Within r2SCAN molecular dynamics, one impact of a neutral 25 eV Ar atom on Si(111) surface terminated by one H per top-layer Si, after replacement of 5.2 per nm² of the H by F (along the normal, straight-in line passing 1.28 Å from F (z = +1.6 Å) and 1.25 Å from Si (z = −0.1 Å), z from the top, slab at 0 K) (remark: one trajectory, not a mean) is found to have a largest depth attained by Ar along the inward normal from the uppermost host atom (negative above it) of 2.25 angstrom, a minimum projectile–F separation during the impact of 1.76 angstrom, a minimum projectile–H separation during the impact of 2.59 angstrom, a minimum projectile–Si separation during the impact of 2.03 angstrom, a highest single-atom silicon recoil energy in the target of 1.22 eV and a highest single-atom fluorine recoil energy in the target of 5.59 eV.